First-principles data

1. α-cristobalite SiO2(101) surface with 4.9 NH2 groups per nm², etch step (*O)3Si(OH) + H2O(g) + H2O(g) → (*O)2Si(OH)2 + *OH + H2O(g) (H2O breaking the Si-O back bond, with a second H2O as the proton's relay), in-plane cell area of 1.63 nm²: r²SCAN+rVV10 (remark: not checked against measurements; the surface is metastable, as it has a lower form) co-adsorption energy of both molecules before reaction (negative if bound) -1.24 eV, reaction energy (from the separated reactants to the separated products) 0.47 eV, reaction energy (from the separated reactants to the separated products, at the best site found) -0.14 eV, reaction energy (from the separated reactants to the adsorbed products, before desorption) 0.02 eV